Calculated properties

Task: estimate the r2SCAN result for CoFeO2 (Aem2).
Answer: calculated Eg 0.0 eV

Task: estimate the r2SCAN result for Na2Al2As2O (P-6m2).
Answer: net magnetization 0.0 Bohr magnetons per atom

Task: estimate the r2SCAN result for Cs3AgSe (Pnma).
Answer: E_f -0.6 eV/atom

Task: estimate the r2SCAN result for CuMnInTe3 (Cm).
Answer: E_f -0.4 eV/atom

Task: estimate the r2SCAN+rVV10 result for UO3·H2O (Cc) (no spin).
Answer: crystallographic density Dx 6.99 g cm⁻³ and atomization energy per atom 5.41 eV/atom
In the lab, UO2(OH)2 (α, Pbca) shows a density of 6.71 g/cm³ (X-ray density, X-ray powder diffraction).

Task: estimate the r2SCAN result for K2PbO2F2 (I4/mmm).
Answer: net magnetization 0.0 Bohr magnetons per atom

Task: estimate the PBE result for Sc2V3Si4 (P21/c).
Answer: E_f -0.7 eV/atom

Task: estimate the r2SCAN+rVV10 result for Cs2HfF6 (P-3m1).
Answer: modulus of rigidity (G) 15 GPa and Young modulus 38 GPa

Q: What does r2SCAN give for wolframite-type manganese(II) tungstate?
A: The crystallographic density Dx is 7.33 g cm⁻³, the signed distance to the hull of all other phases (positive above) is -90 meV per atom and the atomization energy per atom is 6.06 eV/atom.
Experimentally, it has a density of 7.12 g/cm³ (huebnerite, specific gravity).

Task: estimate the HSE06 result for yttrium oxybromide (YOBr) (P4/nmm).
Answer: calculated Eg^dir 5.78 eV

Q: What does PBE give for Hf4TiGa3 (I4/mcm)?
A: The E_f is -0.4 eV/atom.

Q: What does HSEsol give for zinc-blende ZnPo?
A: The calculated Eg^dir is 0.45 eV, the crystallographic density Dx is 7.36 g cm⁻³ and the signed distance to the hull of all other phases (positive above) is -320 meV per atom.
Experimentally, it has a density of 7.2 g/cm³ (sphalerite).

Q: What does PBE give for LiTlSe2 (I-42d)?
A: The atomic volume is 28 A^3/atom.

Task: estimate the r2SCAN result for Fe2Ru(CN)6 (P-31m) (no spin).
Answer: atomic volume 12 A^3/atom

Q: What does HSE06 give for Ac3AgSnS7 (P63)?
A: The atomic volume is 26 A^3/atom.

Q: What does r2SCAN+rVV10 give for K6BiH2Br (Fm-3m)?
A: The atomic volume is 31 A^3/atom.